First-principles data

An ordered monolayer of the carboxylic acid C12H24O3 (R-COOH → RCOO* + H*, R = 11-hydroxyundecyl, H* on a surface anion) on clean alpha-Al$_2$O$_3$ (0001) (grafting density 2.56 molecules/nm², 1 per simulation cell) was studied in r2SCAN+rVV10 on rev-vdW-DF2 geometries (remark: this kind of calculation missed its lab check; such changes were mostly too negative), where its ΔWF upon coating (vacuum-level offset, band bending not included) equals -1.84 eV.
An ordered monolayer of the alcohol C12H26O (R-OH → RO* + ½ H2, R = dodecyl) on Ru(0001) (clean surface) (grafting density 3.97 molecules/nm², 1 per simulation cell) was studied in r2SCAN+rVV10 on rev-vdW-DF2 geometries (remark: this kind of calculation missed its lab check; such changes were mostly too negative), where its work function shift ΔΦ on coating equals -2.02 eV.
An ordered monolayer of the carboxylic acid C7H6O2 (R-COOH → RCOO* + ½ H2, R = phenyl) on W(110) (clean surface) (grafting density 4.72 molecules/nm², 2 per simulation cell) was studied in rev-vdW-DF2 (remark: this kind of calculation missed its lab check; such changes were mostly too negative), where its work function shift ΔΦ on coating equals -2.02 eV.
Within rev-vdW-DF2, an ordered monolayer of the phosphonic acid C10H6F17O3P (R-PO(OH)2 → RPO3H* + H*, R = 1H,1H,2H,2H-perfluorodecyl, H* on a surface anion) on bare monoclinic HfO2(001) (3.79 molecules per nm², 1 per cell) (remark: this kind of calculation missed its lab check; such changes were mostly too negative; includes a rearrangement of the surface) is found to have a ΔWF upon coating (vacuum-level offset, band bending not included) of 0.12 eV.
An ordered monolayer of the carboxylic acid C3H6O2 (R-COOH → RCOO* + ½ H2, R = ethyl) on Cu(111) (clean surface) (grafting density 5.21 molecules/nm², 2 per simulation cell) was studied in r2SCAN+rVV10 on rev-vdW-DF2 geometries (remark: this kind of calculation missed its lab check; such changes were mostly too negative), where its work function shift ΔΦ on coating equals -1.09 eV.
An ordered monolayer of the carboxylic acid C9H18O2 (R-COOH → RCOO* + H*, R = octyl, H* on a surface anion) on clean TiO$_2$ anatase (101) (grafting density 5.17 molecules/nm², 2 per simulation cell) was studied in BEEF-vdW on rev-vdW-DF2 geometries (remark: this kind of calculation missed its lab check; such changes were mostly too negative), where its ΔWF upon coating (vacuum-level offset, band bending not included) equals -1.00 eV.
Within rev-vdW-DF2, an ordered monolayer of the carboxylic acid C3H6O2 (R-COOH → RCOO* + H*, R = ethyl, H* on a surface anion) on bare (111)-oriented Cu$_2$O surface (grafting density 3.23 molecules/nm², 1 per simulation cell) (remark: this kind of calculation missed its lab check; such changes were mostly too negative; a non-stoichiometric surface may be more stable; protons moved, so the layer isn't quite the equation's product; includes a rearrangement of the surface) is found to have a ΔWF upon coating (vacuum-level offset, band bending not included) of -1.49 eV.
Within rev-vdW-DF2, an ordered monolayer of the phosphonic acid C6H6F9O3P (R-PO(OH)2 → RPO3H* + ½ H2, R = 1H,1H,2H,2H-perfluorohexyl) on Mo(110) (clean surface) (grafting density 3.58 molecules/nm², 1 per simulation cell) (remark: this kind of calculation missed its lab check; such changes were mostly too negative) is found to have a work function shift ΔΦ on coating of -0.17 eV.